crystal & space group & method & result \\
\hline
tetragonal CuRuLiSi & P4/nmm & DFT-PBEsol & total magnetic moment per atom 0.00 Bohr magnetons per atom \\
Pu2C3-type Y$_{2}$C$_{3}$ & - & DFT (r2SCAN) & ΔE$_{f}$ -0.39 eV atom⁻¹ \\